Calculated properties

DFT-HSE06 run on Cu2 Ga3 Ni1 Sc2 Zr1 (Amm2) finished: density of states within about 0.4 eV of the Fermi level = 0.363 states/eV per atom
DFT-PBEsol run on Sr4WSnO8 (P4/mmm), +1.5% uniaxial strain along [100] finished: density of states within about 0.4 eV of the Fermi level = 0.213 states/eV per atom, energy relative to the unstrained cell = 2.263 meV/atom, uniaxial stress, positive in tension = 3.409 GPa
DFT (LDA) run on HfTa2VO8 (C222) finished: density of states within about 0.4 eV of the Fermi level = 0.369 states/eV per atom, spin polarisation near the Fermi level = 84.18 %, largest spin moment on one atom = 1.860 μB
AM05 run on tungsten titanium zirconium nitride (WTi5ZrN7) (R3m) finished: density of states within about 0.4 eV of the Fermi level = 0.422 states/eV per atom
DFT-HSE06 run on NiAs-type IrSn finished: density of states within about 0.4 eV of the Fermi level = 0.303 states/eV per atom
DFT (LDA) run on As1 La4 Te7 (P-4m2) finished: density of states within about 0.4 eV of the Fermi level = 0.203 states/eV per atom
rev-vdW-DF2 run on Nb1 S1 Se1 (P-3m1), P-3m1 order with 25% unlike pairs finished: density of states within about 0.4 eV of the Fermi level = 0.537 states/eV per atom
r2SCAN-L run on yttrium barium silver oxide (YBa2Ag3O6) (P4/mmm), at 4 GPa finished: density of states within about 0.4 eV of the Fermi level = 0.113 states/eV per atom